First-principles data

Task: estimate the BEEF-vdW result for MgNiGaO4 (space group Imma) (remark: doubtful: it includes the strain energy of another functional's geometry).
Answer: ΔE$_f$ -1.8 eV atom⁻¹

Task: estimate the DFT (LDA) result for AlCo$_5$IrMo (space group Amm2) (remark: doubtful: it includes the strain energy of another functional's geometry).
Answer: ΔE$_f$ -0.2 eV atom⁻¹